Simulation summary

ZrPdBi in F-43m; r2SCAN, from the optical spectrum; plasma frequency ωp of the free electrons 3.82 eV
NaYMgSb2 in P3m1, trigonal; r2SCAN+rVV10; lowest Γ-point optical vibrational wavenumber 86 1/cm; highest Γ-point phonon frequency including LO–TO splitting 235 1/cm; mean wavenumber of the polar vibrational modes 130 1/cm
In2Te in P-3m1, trigonal; r2SCAN+rVV10; total solar absorptance of a smooth, flat surface 61 %; plasmonic figure of merit −ε′/ε″ at 633 nm 0.00; reflectivity at 633 nm 30 %; light transmittance τv of a layer of thickness 10 nm under daylight illumination 37 %; reflectivity difference ΔR between polarisations at λ = 633 nm 22 points
Li4PCl in I41/a, tetragonal; r2SCAN meta-GGA; formation energy -1.16 eV/atom
KCdAs in P4/nmm; r2SCAN meta-GGA; V/N 27.6 Å³ per atom
InCl in Fm-3m; r2SCAN+rVV10; ρ 3.96 g cm⁻³; atomization energy per atom 2.89 eV/atom [measured: InCl (P213): density = 4.19 g/cm³ (yellow form), cohesive energy = 2.95 eV per atom]
Zr5Sb4 in P63/mcm, hexagonal, compare: mixture; DFT-LDA; volume in the local-density approximation 21.05 Å³ per atom; LDA formation energy -0.782 eV/atom
Rb3HfAsS2 in Cm, monoclinic; GGA-PBE; V/N 34.3 Å³ per atom
AlSbO4 in Cmmm; a calculation of effective masses (r2SCAN on HSE06's structure, without spin-orbit coupling); average effective mass of holes 1.38 m₀; conduction-band density of states effective mass 0.324 m₀; minimum directional electron effective mass 0.285 m₀; m*e along the heaviest axis 0.424 m₀; energy separation to the next conduction band at the CBM 3.65 eV; hole density-of-states effective mass 1.363 m₀
La2TaON3 in I4mm, tetragonal; r2SCAN meta-GGA (remark: without LO-TO splitting); highest phonon wavenumber at q = 0 (without LO–TO splitting) 694 1/cm
CsHgBi in Cmcm, orthorhombic; r2SCAN+rVV10; V/N 45.1 Å³ per atom
NaBa2HF6 in C2/m, monoclinic; a learned potential, which relaxed it where DFT didn't; volume from machine-learning force field relaxation without DFT refinement 16.70 Å³ per atom; MLIP formation energy of the MLIP-relaxed structure -3.403 eV/atom; ΔE_hull from MLFF-only structural relaxation 81 meV per atom
LiZrRuSn in F-43m, cubic; linear response in PBEsol; electron-phonon coupling constant λ 0.78
KCuThS3 in Cmcm, orthorhombic; r2SCAN meta-GGA; εs 11.5
Ca2PtGe3 in P6/mmm; r2SCAN, for the best-conducting or the mean polarisation; lowest plasmon energy (best-conducting or mean polarization) 1.33 eV
KCaIBr2 in Cmcm, orthorhombic; a fit to the RPA's screening (on r2SCAN's bands); inverse screening length 1.20 Å⁻¹
NaSb3O4I2 in P1; DD-RSH-CAM with spin-orbit coupling; calculated band-gap energy 3.60 eV
LaTcSi3 in I4mm, tetragonal; PBEsol, quasi-harmonic to first order; average linear thermal expansion coefficient at 300 K (PBEsol) 8.5 10⁻⁶/K; PBEsol mean coefficient of linear thermal expansion (CLTE) between 300 and 1000 K 9.2 10⁻⁶/K; mode-averaged Grüneisen parameter at 300 K calculated with the PBEsol functional 1.37
HgBr in I4/mmm, tetragonal; optB86b-vdW; formation energy -0.39 eV/atom [measured: formation enthalpy = -206.9 kJ/mol for Hg2Br2 (tetragonal)]
Pb2Sb2Te5 in P-3m1, trigonal; r2SCAN+rVV10; magnetization M 0.00 Bohr magnetons per atom
HfCu2P2 in P-3m1; r2SCAN, for the best-conducting or the mean polarisation; lowest plasmon energy (best-conducting or mean polarization) 7.97 eV
SrCdBi2 in I4/mmm, tetragonal; r2SCAN+rVV10; ρ 8.29 g cm⁻³; decomposition energy ΔEd (compound minus competing phases) -17 meV per atom; atomization energy per atom 2.69 eV/atom; total density of states (TDOS) at EF 0.19 per eV per atom [measured: density = 8.35 g/cm³ (SrZnBi2 type, single crystal, X-ray density, X-ray diffraction)]
Ti2NbSn in Fm-3m, cubic; r2SCAN meta-GGA; formation energy -0.29 eV/atom
Rb3Sb2Cl9 in P-3m1, trigonal; r2SCAN+rVV10; magnetization M 0.00 Bohr magnetons per atom